* Fe5Ge3 (Im-3m): PBEsol density 9.166 g/cm³, average nearest-neighbor distance ⟨dNN⟩ 2.445 Å, unit-cell parameter a 5.648 Å, mean interatomic distance between germanium and its 8 nearest neighbouring atoms 2.445 Å